At the r2SCAN level, Au4Mg (I4/m) shows a plasma frequency of 7.79 eV, a rms Fermi velocity of 12.3 ×10⁵ m/s, a resistivity times mean free path of 10.1 ×10⁻¹⁶ Ω m², a lowest plasma frequency of 7.68 eV, a highest plasma frequency of 7.85 eV and a resistivity times mean free path along best axis of 9.90 ×10⁻¹⁶ Ω m². According to r2SCAN, Zn3AgCa4 (Pmm2) has a plasma frequency of 4.48 eV, a rms Fermi velocity of 5.56 ×10⁵ m/s, a resistivity times mean free path of 14.5 ×10⁻¹⁶ Ω m², a lowest plasma frequency of 3.49 eV, a highest plasma frequency of 5.40 eV and a resistivity times mean free path along best axis of 10.3 ×10⁻¹⁶ Ω m². At the r2SCAN level, Zn15Mg2Ba2 (R-3m) shows a plasma frequency of 3.71 eV, a rms Fermi velocity of 4.96 ×10⁵ m/s, a resistivity times mean free path of 19.5 ×10⁻¹⁶ Ω m², a lowest plasma frequency of 3.71 eV, a highest plasma frequency of 3.72 eV and a resistivity times mean free path along best axis of 19.2 ×10⁻¹⁶ Ω m². According to r2SCAN, GaNa2Rb3F9 (P-3m1) has a plasma frequency of 0.63 eV, a rms Fermi velocity of 0.89 ×10⁵ m/s, a resistivity times mean free path of 134 ×10⁻¹⁶ Ω m², a lowest plasma frequency of 0.02 eV, a highest plasma frequency of 0.77 eV and a resistivity times mean free path along best axis of 89.5 ×10⁻¹⁶ Ω m². According to r2SCAN, Ga2V5Ti (P-4m2) has a plasma frequency of 2.33 eV, a rms Fermi velocity of 1.80 ×10⁵ m/s, a resistivity times mean free path of 17.6 ×10⁻¹⁶ Ω m², a lowest plasma frequency of 2.23 eV, a highest plasma frequency of 2.54 eV and a resistivity times mean free path along best axis of 16.2 ×10⁻¹⁶ Ω m². According to r2SCAN, Sc6Pt2S (P21/c) has a plasma frequency of 1.70 eV, a rms Fermi velocity of 1.69 ×10⁵ m/s, a resistivity times mean free path of 31.8 ×10⁻¹⁶ Ω m², a lowest plasma frequency of 1.38 eV, a highest plasma frequency of 1.95 eV and a resistivity times mean free path along best axis of 26.2 ×10⁻¹⁶ Ω m². According to r2SCAN, SnAu6Ca (P-1) has a plasma frequency of 5.39 eV, a rms Fermi velocity of 8.51 ×10⁵ m/s, a resistivity times mean free path of 15.1 ×10⁻¹⁶ Ω m², a lowest plasma frequency of 4.46 eV, a highest plasma frequency of 6.05 eV and a resistivity times mean free path along best axis of 12.1 ×10⁻¹⁶ Ω m². At the r2SCAN level, Al3Zr2 (Fdd2) shows a plasma frequency of 3.15 eV, a rms Fermi velocity of 3.83 ×10⁵ m/s, a resistivity times mean free path of 20.1 ×10⁻¹⁶ Ω m², a lowest plasma frequency of 2.46 eV, a highest plasma frequency of 3.92 eV and a resistivity times mean free path along best axis of 13.9 ×10⁻¹⁶ Ω m². At the r2SCAN level, Sn2CaSr (Pmc2_1) shows a plasma frequency of 2.02 eV, a rms Fermi velocity of 3.58 ×10⁵ m/s, a resistivity times mean free path of 48.9 ×10⁻¹⁶ Ω m², a lowest plasma frequency of 1.53 eV, a highest plasma frequency of 2.43 eV and a resistivity times mean free path along best axis of 44.9 ×10⁻¹⁶ Ω m². According to r2SCAN, AuRhZr2 (Amm2) has a plasma frequency of 3.33 eV, a rms Fermi velocity of 3.48 ×10⁵ m/s, a resistivity times mean free path of 16.9 ×10⁻¹⁶ Ω m², a lowest plasma frequency of 3.28 eV, a highest plasma frequency of 3.36 eV and a resistivity times mean free path along best axis of 15.7 ×10⁻¹⁶ Ω m². At the r2SCAN level, Sc8As3Te4S (R-3m) shows a plasma frequency of 3.02 eV, a rms Fermi velocity of 4.16 ×10⁵ m/s, a resistivity times mean free path of 24.1 ×10⁻¹⁶ Ω m², a lowest plasma frequency of 2.06 eV, a highest plasma frequency of 3.41 eV and a resistivity times mean free path along best axis of 19.4 ×10⁻¹⁶ Ω m². At the r2SCAN level, MgSr (Pm-3m) shows a plasma frequency of 4.72 eV, a rms Fermi velocity of 5.98 ×10⁵ m/s and a resistivity times mean free path of 14.4 ×10⁻¹⁶ Ω m².